Q: What does HSE06 give for the (0 1 0) NiAgIn2 surface (space group Imm2) (6.5 Å film) (remark: doubtful: it includes the strain energy of another functional's geometry)?
A: The surface energy is 0.9 J/m².

Task: estimate the LDA result for the (0 1 0) GaAl4As2Sb3 surface (space group Cm) (8.4 Å film) (remark: doubtful: it includes the strain energy of another functional's geometry).
Answer: surface energy 0.7 J/m²

Q: What does PBEsol give for the (100) surface of CaAg2GaS4 (space group I-42m) (10.2 Å film)?
A: The surface energy is 0.4 J/m².

Task: estimate the vdW-DF result for the (1 1 0) Hf4CuZn surface (space group P4/mmm) (6.7 Å film) (remark: doubtful: it includes the strain energy of another functional's geometry).
Answer: surface energy 2.0 J/m²

Q: What does r2SCAN+rVV10 give for the (0 1 0) Sc2Fe2CSn2 surface (space group C2/m) (5.1 Å film)?
A: The surface energy is 1.7 J/m².

Task: estimate the LDA result for the (1 0 0) Ga5NAs4 surface (space group Imm2) (5.8 Å film) (remark: doubtful: it includes the strain energy of another functional's geometry).
Answer: surface energy 0.9 J/m²

Task: estimate the HSE06 result for the (100) surface of Mg2IrSi2 (space group P4/mbm) (15.5 Å film) (remark: doubtful: it includes the strain energy of another functional's geometry).
Answer: surface energy 1.8 J/m²

Task: estimate the HISS result for the (1 0 0) In3Sn surface (space group I4/mmm) (9.4 Å film) (remark: doubtful: it includes the strain energy of another functional's geometry).
Answer: surface energy 0.4 J/m²

Task: estimate the LDA result for the (0001) NiSnSb surface (space group R-3m) (21.1 Å film).
Answer: surface energy 0.6 J/m²

Task: estimate the HSE06 result for the (1 1 0) SrCa2Au surface (space group P4mm) (5.3 Å film) (remark: doubtful: it includes the strain energy of another functional's geometry).
Answer: surface energy 0.5 J/m²

Task: estimate the SOGGA result for the (11-20) Y2CuAs2 surface (space group P63/mmc) (4.1 Å film) (remark: doubtful: it includes the strain energy of another functional's geometry).
Answer: surface energy 1.4 J/m²

Q: What does PBEsol give for the (0 1 0) IrF4 surface (space group Fdd2) (16.7 Å film)?
A: The surface energy is 0.6 J/m².

Q: What does BEEF-vdW give for the (1 1 0) TaWN2 surface (space group Cmc21) (12.2 Å film) (remark: doubtful: it includes the strain energy of another functional's geometry)?
A: The surface energy is 2.1 J/m².

Q: What does PET-MAD-S 1.6 (machine-learned potential) give for the (10-10) surface of ScTiIr (space group P-62m) (3.8 Å film)?
A: The surface energy is 2.0 J/m².

Task: estimate the HSE06 result for the (1 0 1) MgTi surface (space group P4/nmm) (8.2 Å film) (remark: doubtful: it includes the strain energy of another functional's geometry).
Answer: surface energy 1.5 J/m²

Q: What does r²SCAN give for the (1 0 0) LaTi2Ga4 surface (space group I4/mmm) (13.7 Å film)?
A: The surface energy is 1.4 J/m².

Task: estimate the r²SCAN result for the (0 0 1) Sc3Se2S surface (space group Immm) (11.4 Å film).
Answer: surface energy 0.7 J/m²

Task: estimate the HSE06 result for the (1 1 1) Ti6Ga2O surface (space group Fm-3m) (9.3 Å film) (remark: doubtful: it includes the strain energy of another functional's geometry).
Answer: surface energy 2.5 J/m²

Q: What does PBEsol give for the (1 1 0) La3ZnIn2 surface (space group P4/mmm) (8.0 Å film)?
A: The surface energy is 0.9 J/m².

Task: estimate the PBEsol result for the (11-20) ZrTi2Pt3Si3 surface (space group P3m1) (8.4 Å film).
Answer: surface energy 2.2 J/m²

Q: What does HSE06 give for the (11-20) LaRhGa surface (space group P63/mmc) (4.4 Å film) (remark: doubtful: it includes the strain energy of another functional's geometry)?
A: The surface energy is 1.0 J/m².

Q: What does vdW-DF2 give for the (1 0 0) Ca4Pd2N surface (space group I4/mmm) (11.7 Å film) (remark: doubtful: it includes the strain energy of another functional's geometry)?
A: The surface energy is 0.6 J/m².

Task: estimate the r²SCAN result for the (010) surface of Hf2NbWC4 (space group C2/m) (4.7 Å film).
Answer: surface energy 3.4 J/m²

Q: What does PBEsol give for the (10-10) SrPt2Ge surface (space group P63/mmc) (11.3 Å film) (remark: doubtful: the cell's symmetry or starting geometry may have kept it from a lower structure)?
A: The surface energy is 1.4 J/m².